DFT results

monoclinic Cu2Mg10Zn13Te24 in #6 by DD-r2SCANH with spin-orbit coupling => calculated energy gap 2.3 eV